DFT results

CuAl2 in I4/mcm, free-standing 3.11 nm thick (110) film, 29 atomic layers, both faces Al-terminated and cut 1.35 Å above the next Al layer, with 4.9 O atoms/nm² adsorbed in an ordered layer on the top face | r2SCAN | perpendicular offset Δz of O above the highest-lying atom of the film -0.030 Å | shortest O–Al adsorbate–substrate distance 1.79 Å